{"compound": "LiN3 (lithium azide)", "space_group": "C2/m, monoclinic", "method": "r²SCAN", "static k value": 9}
{"compound": "AgBiF4", "space_group": "P4/mmm", "method": "HSE06", "computed energy gap [eV]": 3.8}
{"compound": "Hf3Si2", "space_group": "P4/mbm, tetragonal", "system": "(001) plane strained biaxially by -1%", "method": "vdW-DF-cx", "mean density of states in a window of roughly ±0.2 eV centred on EF [states/eV per atom]": 0.702, "elastic strain energy [meV/atom]": 2.765, "avg. in-plane stress (+ = tension) [GPa]": -2.667}
{"compound": "Zr3La", "space_group": "P4/mmm, tetragonal", "method": "PBEsol", "B0 [GPa]": 66}
{"compound": "Mg2AsCl", "space_group": "P4/mmm", "method": "vdW-DF2", "remark": "without LO-TO splitting", "top zone-centre optical mode [1/cm]": 260}
{"compound": "LaSc2Ga3", "space_group": "P4/mmm", "system": "-0.8% biaxial strain in the (001) plane", "method": "PET-OMAD-S (machine-learned potential)", "elastic strain energy [meV/atom]": 0.394, "avg. in-plane stress (+ = tension) [GPa]": -0.372}
{"compound": "CuLaMgP2", "space_group": "P3m1, trigonal", "method": "PBEsol", "me* [m0]": 0.47}
{"compound": "Al3GaPAs3", "space_group": "Amm2, orthorhombic", "system": "(001) plane strained biaxially by -1.5%", "method": "PBEsol", "computed energy gap [eV]": 1.1}
{"compound": "AlMg4", "space_group": "Immm, orthorhombic", "method": "r²SCAN", "B0 [GPa]": 46}
{"compound": "GaIn3As3Sb", "space_group": "Pm, monoclinic", "method": "r²SCAN", "remark": "without LO-TO splitting", "top zone-centre optical mode [1/cm]": 224}
{"compound": "NiAs-type SnPt", "space_group": "P6_3/mmc, hexagonal", "system": "(11-20) plane strained biaxially by -0.8%", "method": "r²SCAN", "remark": "without LO-TO splitting", "top zone-centre optical mode [1/cm]": 195}
{"compound": "Ni2PdW", "space_group": "I-4m2, tetragonal", "method": "r²SCAN", "remark": "without LO-TO splitting", "top zone-centre optical mode [1/cm]": 270}
{"compound": "CaCd2Zn2Te5", "space_group": "R3m", "method": "r²SCAN", "average volume per atom [Å^3/atom]": 34}
{"compound": "UNa3O4", "space_group": "I4/mmm, tetragonal", "method": "PBEsol", "density ρ [g cm⁻³]": 5.805, "average nearest-neighbour interatomic distance [Å]": 2.197, "cell length a [Å]": 4.604, "c [Å]": 10.01, "average distance from the Na site to its 6 nearest neighbors [Å]": 2.453}
{"compound": "MoMg3P4", "space_group": "Pmn2_1, orthorhombic", "system": "-1% uniaxial deformation along [100]", "method": "PBEsol", "lowest optical-branch frequency at the BZ center (negative for an imaginary mode) [1/cm]": 43.70}
{"compound": "Pd3Na2O4", "space_group": "Immm, orthorhombic", "system": "+1% uniaxial deformation along [001]", "method": "HSE06", "longest Na–neighbour distance in the first coordination sphere [Å]": 2.353, "average lateral strain [%]": -0.104}
{"compound": "Pd2VTa", "space_group": "P4mm, tetragonal", "method": "r²SCAN", "remark": "without LO-TO splitting", "top zone-centre optical mode [1/cm]": 260}
{"compound": "Hf2N2S", "space_group": "Immm, orthorhombic", "system": "-1.2% uniaxial deformation along [010]", "method": "PBEsol", "cell length a [Å]": 3.502, "unit-cell edge length b [Å]": 4.074, "c [Å]": 11.42, "density ρ [g cm⁻³]": 8.500, "average nearest-neighbour interatomic distance [Å]": 2.219, "shortest Hf–X distance (X in the first shell) [Å]": 2.113}
{"compound": "IrTiGe", "space_group": "P-6m2, hexagonal", "system": "+0.75% uniaxial deformation along [0001]", "method": "HSE06", "average volume per atom [Å^3/atom]": 15}
{"compound": "InGa3AsSb3", "space_group": "R3m", "system": "-4.5% biaxial strain in the (0001) plane, other dimensions held", "method": "HSE06", "computed energy gap [eV]": 0.0}
{"compound": "ordered PtGe0.5Si0.5", "space_group": "Cm, monoclinic", "method": "PBEsol", "average distance from the Pt site to its 8 nearest neighbors [Å]": 2.679}
{"compound": "RhBaO6I", "space_group": "P312, trigonal", "system": "[11-20]–[0001] shear strain: +6.75%", "method": "AM05", "computed energy gap [eV]": 1.5}
{"compound": "CdB2O4", "space_group": "Cccm", "system": "+1.6% uniaxial strain along [100], other dimensions held", "method": "PBEsol0+SOC", "computed Eg (direct) [eV]": 5.536}
{"compound": "CrTiC", "space_group": "P4/nmm, tetragonal", "method": "HSE06", "average volume per atom [Å^3/atom]": 11}
{"compound": "Co5MnSb", "space_group": "P4/mmm, tetragonal", "method": "MACE-MPA-0 (machine-learned potential)", "B0 [GPa]": 130}
{"compound": "AlN", "space_group": "Fm-3m", "system": "at 10 GPa", "method": "PBEsol on HSE06 bands+SOC", "electron mobility (directional average, 300 K) [cm²/(V s)]": 767.5, "one-third of the trace of the hole mobility tensor at 300 K [cm²/(V s)]": 83.73, "lab value": "AlN (P63mc) at ambient pressure: electron mobility 426 cm²/(V s); AlN (wurtzite, P63mc) at ambient pressure: hole mobility 14 cm²/(V s) (highest value)"}
{"compound": "Ta2Si (ditantalum silicide)", "space_group": "I4/mcm, tetragonal", "method": "OFR2", "average volume per atom [Å^3/atom]": 16}
{"compound": "AuTlI2", "space_group": "C2/m, monoclinic", "method": "r²SCAN", "remark": "without LO-TO splitting", "top zone-centre optical mode [1/cm]": 197}
{"compound": "NbHf2S3Te3", "space_group": "P3m1, trigonal", "method": "PBEsol+DMFT", "largest lasting magnetic moment of any d shell in the paramagnetic regime [Bohr magnetons]": 0.359, "instantaneous d-shell moment (maximum over sites) [Bohr magnetons]": 1.765, "quasiparticle mass renormalization": 1.175}
{"compound": "AlIn2P3", "space_group": "P3m1, trigonal", "method": "PBEsol+D3(BJ)", "ΔEf [eV/atom]": -0.2}
{"compound": "ZnBa2O2Br2", "space_group": "C2/m, monoclinic", "method": "HSE06", "remark": "doubtful", "hole effective mass (harmonic mean over directions) [m0]": 1.867}
{"compound": "ZnHgCdTe3", "space_group": "Pmm2, orthorhombic", "method": "Stillinger-Weber (force field)", "B0 [GPa]": 46}